Calculated properties

- SnICl [No. 62]: r2SCAN+SOC valence-band spin splitting 0.00 meV, valence-band spin-splitting constant 0.00 eV Å, CB spin splitting 0.00 meV, conduction-band spin-splitting coefficient α 0.00 eV Å